Within r²SCAN with HSE06 band edges, S on O's site in Ge3O4 [P42/mbc] (site 8g at 0.33 0.83 0.25) (remark: further charges may be stable) is found to have a (+1/0) donor level above the valence band of 0.46 eV and a (+1/0) donor level below the conduction band of 2.72 eV.
Within r²SCAN, parkerite-type Ni₃Bi₂S₂ (111) (S-terminated, with Ni beneath) is found to have an electron work function of 4.48 eV.